{"compound": "trigonal intermetallic Ni₂Au₃CuSn₆", "space_group": "P-31c", "method": "r²SCAN", "ρ_calc [g cm⁻³]": 10.34, "mean nearest-neighbour distance [Å]": 2.629, "a [Å]": 7.190, "lattice constant c [Å]": 10.65}
{"compound": "triclinic palladium platinum nickel silicide PdPtNi₂Si₄", "space_group": "P1", "system": "P1 ordering, 67% unlike pairs", "method": "r²SCAN", "ρ_calc [g cm⁻³]": 8.198, "mean nearest-neighbour distance [Å]": 2.328, "a [Å]": 6.346, "lattice parameter b [Å]": 6.795, "lattice constant c [Å]": 8.667}
{"compound": "tetragonal PbNbNO₂", "space_group": "P4/mmm", "method": "r²SCAN", "ρ_calc [g cm⁻³]": 8.588, "mean nearest-neighbour distance [Å]": 2.190, "a [Å]": 4.025, "lattice constant c [Å]": 4.131, "average Nb-site bond length (6 nearest neighbors) [Å]": 2.030}
{"compound": "ZrPt3Ge4", "space_group": "Pm", "method": "r²SCAN", "ρ_calc [g cm⁻³]": 11.37, "mean nearest-neighbour distance [Å]": 2.546, "a [Å]": 5.792, "lattice parameter b [Å]": 3.824, "lattice constant c [Å]": 6.379, "β (conventional cell) [deg]": 90.24}
{"compound": "hexagonal CaMgOS", "space_group": "P6₃mc", "method": "GGA-PBEsol", "ρ_calc [g cm⁻³]": 2.616, "mean nearest-neighbour distance [Å]": 2.138, "a [Å]": 3.759, "lattice constant c [Å]": 11.67, "mean first-shell distance at the Mg site [Å]": 1.906}
{"compound": "orthorhombic Mg₂TlSbN₄", "space_group": "Pmn2₁", "method": "HSE", "ρ_calc [g cm⁻³]": 6.278, "mean nearest-neighbour distance [Å]": 2.043, "a [Å]": 6.903, "lattice parameter b [Å]": 5.949, "lattice constant c [Å]": 5.549, "average Tl-site bond length (4 nearest neighbors) [Å]": 2.243}
{"compound": "orthorhombic cesium lithium palladium hydride Cs₃LiPd₂H₄", "space_group": "Amm2", "method": "GGA-PBEsol", "ρ_calc [g cm⁻³]": 4.480, "mean nearest-neighbour distance [Å]": 2.165, "a [Å]": 5.771, "lattice parameter b [Å]": 5.744, "lattice constant c [Å]": 13.92, "average Li-site bond length (5 nearest neighbors) [Å]": 2.988}
{"compound": "SbP3Se6", "space_group": "P21/m", "method": "r2SCAN+D3(BJ)", "ρ_calc [g cm⁻³]": 4.691, "mean nearest-neighbour distance [Å]": 2.398, "a [Å]": 11.48, "lattice parameter b [Å]": 3.689, "lattice constant c [Å]": 12.05, "β (conventional cell) [deg]": 107.3}